Simulation summary

one-shot HSE06 on r2SCAN+rVV10 orbitals and geometries gives an isolated slab with 10 metal-atom layers built from bulk P42/nmc ZrO₂ in the (100) orientation (indices in the a, b, c = 3.6, 3.6, 5.2 Å setting, adsorbate-free) (remark: not checked against measurements; it may have no barrier to the lower form; only metastable; the k-mesh can miss a band edge) an ionisation energy (mean of both faces) of 6.92 eV, an electron affinity (mean of both faces) of 2.15 eV and a computed band gap (counting any surface states) of 4.77 eV.

r2SCAN+rVV10 gives a free-standing (100) film of 6 cation layers cut from antipolar orthorhombic (Pbca) Hf0.5Zr0.5O2 (indexed on a 10.0 × 5.2 × 5.1 Å cell, Hf and Zr in alternate planes, with 3 H2O taken up on each face per 27 Å² cell) (remark: the same calculation in HSE06 missed its lab check; some molecules are loosely bound and turn easily; sensitive to the arrangement of H; the k-mesh can miss a band edge) an ionisation energy (from the bulk band edge, face with the higher vacuum level) of 7.87 eV and an ionisation energy (from the bulk band edge, face with the lower vacuum level) of 6.49 eV.

HSE06 on r2SCAN+rVV10 geometries predicts that a free-standing (100) film of 6 cation layers cut from monoclinic (P21/c) HfO2 (with 2 NH3 taken up on each face per 27 Å² cell) (remark: not checked against measurements; sensitive to the arrangement of H; the k-mesh can miss a band edge) has an ionisation energy (mean of both faces) of 5.15 eV.